First-principles data

aqueous half-reaction [RuO2F2(OH)]⁻ + H2O + 2 H⁺ + 2 e⁻ ⇌ [RuF2(OH)3(H2O)]⁻
functional: PBE0-D3(BJ)/SMD//B3LYP-D4 with no outer waters
remark: the same calculation in ωB97M-V/SMD missed its lab check; the method's mean absolute error on like measurements is 0.38 V
standard electrode potential vs SHE: 1.01 V

reaction HI* + F* → HF* + I* on Rh(111)
functional: harmonic transition-state theory on RPBE//rev-vdW-DF2
remark: no saddle, as the path falls straight to the products
common logarithm of the rate constant of the back reaction in s⁻¹ per site, at 300 °C and unit coverages: -4.1

baddeleyite-type hafnia, Mn atom occupying a Hf lattice site (MnHf), total magnetic moment 4 μB for q = +1 and 3 μB for q = 0
functional: HISS + one-dimensional multiphonon theory with HSE06 coupling
remark: the spin is unsure; the host also self-traps holes; other routes probably dominate; such values missed their lab check badly, and real capture can be far faster
hole trapping cross-section at 300 K, direct multiphonon mechanism, trap charge 0 before capture: 5e-17 cm²

c-CH2CH2CH2CHCH/Ru(0001)
functional: optB88-vdW//rev-vdW-DF2
remark: the same calculation in rev-vdW-DF2 missed its lab check on binding energies
ΔG of adsorption at 200 °C and a pressure of 10 Pa, harmonic adsorbate model: -0.11 eV
ΔG of adsorption at 300 °C and a pressure of 10 Pa, harmonic adsorbate model: 0.17 eV
ΔG of adsorption at 400 °C and a pressure of 10 Pa, harmonic adsorbate model: 0.44 eV